Simulation summary

1. CaZn2Al2, (100)-oriented slab, roughly 8 Å in thickness, outermost Al sites occupied by Ga: r2SCAN meta-GGA (remark: doubtful) work function 3.88 eV
2. YSc7N8 (P4/mmm, tetragonal): r2SCAN meta-GGA lattice constant a 3.228 Å, lattice constant c 18.18 Å
3. HfRu3C (Pm-3m, cubic), substitutional tantalum on the hafnium site (TaHf), 1 of 8 replaced: r2SCAN-L density of states within about 0.4 eV of the Fermi level 0.330 states/eV per atom
4. Ba3Sr4 (I4/mmm), La substituting for Sr (next to 6 Ba and 8 Sr), 1 in 20: r2SCAN meta-GGA lattice constant a 4.950 Å, lattice constant c 33.72 Å, mean distance from the doped site to its 14 nearest neighbours 4.431 Å, change in volume per atom -1.333 %
5. MgZrN2(001) slab (Pnma, orthorhombic), t_film = 11.1 Å: HSE06 hybrid DFT mean distance to the nearest neighbour 2.064 Å, distance between the film's outermost nuclei 9.384 Å, shortest distance between two atoms 1.929 Å
6. Fe3Sn, (10-10) film, about 9 Å thick, with Pb for the outermost Sn: HSE06 hybrid DFT density of states within about 0.2 eV of the Fermi level 0.282 states/eV per atom, spin polarisation near the Fermi level -21.87 %, largest spin moment on one atom 3.043 μB
7. AuSi15C16 (Cm, monoclinic): DFT (PBEsol) (remark: doubtful: the moment doesn't fit the electron count, so bands are partly filled on this k-mesh) largest spin moment on one atom 0.388 μB
8. SrZnBiH(11-20) slab (P3m1, trigonal), t_film = 6.7 Å: HSE12 calculated smallest direct gap 2.052 eV
9. BaCuSe2(001) slab (P4/nmm, tetragonal), t_film = 9.4 Å: rev-vdW-DF2 density of states within about 0.2 eV of the Fermi level 0.515 states/eV per atom
10. Y2Cu2GeSn (P3m1, trigonal): DFT-LDA calculated band gap 0.00 eV
11. D022 NbAl3(100) slab, t_film = 9.6 Å: r2SCAN meta-GGA mean distance to the nearest neighbour 2.690 Å, distance between the film's outermost nuclei 7.681 Å, shortest distance between two atoms 2.657 Å
12. ZrTiSnS6, neutral tin-on-titanium antisite defect (SnTi) in a sheet, 36-atom simulation cell: r2SCAN meta-GGA (remark: doubtful) ionization potential 6.87 eV